[DFT (PBEsol)] CsMnCl₃ (cesium manganese chloride) [R3m, rhombohedral], Cu incorporated on the Mn sublattice (site 2 of 3), 1/6 substitution (remark: doubtful: the moment doesn't fit the electron count, so bands are partly filled on this k-mesh): net spin magnetic moment per cell = 5.814 Bohr magnetons, highest spin magnetic moment among all atomic sites = 4.360 Bohr magnetons